crystal, case, method, remark, result
dangling bond of O3≡Si• type near the SiO2/Si0.75Ge0.25(110) interface (Si0.75Ge0.25 strained to Si), "4.3 Å into the amorphous SiO2 from interface 2, total charge +1, reaction: Si-H + H on an anion → bare Si + H2", DFT (r2SCAN), one path at one site in one model; the same calculation in HSE06 missed its lab check, "initial state energy (E_IS) with respect to the isolated neutral DB, gaseous H2 and a hole at the Si0.75Ge0.25 valence band edge -0.69 eV; ΔE of the transition state vs. lone neutral DB, free H2 and one hole at E_VBM(Si0.75Ge0.25) 0.14 eV; final-state energy minus the summed energies of the lone neutral dangling bond, gas-phase H2 and a hole at the Si0.75Ge0.25 valence band edge 0.00 eV"
isolated slab with 2 metal-atom layers built from bulk antipolar Pbca ZrO2 in the (010) orientation, "indexed with a = 10.1 Å, b = 5.3 Å, c = 5.1 Å, no adsorbates", r2SCAN+rVV10, "not checked against measurements; the film left that phase as it relaxed, and what it became depends on the search", "surface excess energy per unit area relative to the parent crystal, averaged over both sides 1.527 J m-2; energy with respect to the bulk monoclinic (P21/c) phase 1240.9 meV per cation; vacuum-level difference ΔE_vac between the two sides (absolute value) 0.00 eV"